Experiment gives NbRu3 (Pm-3m) a superconducting temperature of 16 K (cubic, synthesised at 10 GPa, 1350 C).
Q: What does anisotropic Eliashberg theory in PBEsol give for L12 NbRu3 [Pm-3m]?
A: The superconducting transition temperature from anisotropic Eliashberg theory is 7.1 K.